DFT (PBEsol) predicts that Ga6P5As (space group P3m1, #156) has a lattice constant a of 3.872 Å, a lattice constant c of 18.95 Å, a density of 4.373 g/cm³ and a mean distance to the nearest neighbour of 2.359 Å.
DFT (PBEsol) gives a two-dimensional structure of Hf2Zr2Se4Te3S (uniaxially strained by -2% along a shortest lattice vector) a lattice constant a of 7.360 Å, a lattice constant b of 13.08 Å, a mean distance to the nearest neighbour of 2.659 Å, a height between the outermost atoms of 3.468 Å, a shortest distance from Hf to its first shell of neighbours of 2.508 Å and a longest distance from Hf to its first shell of neighbours of 2.891 Å.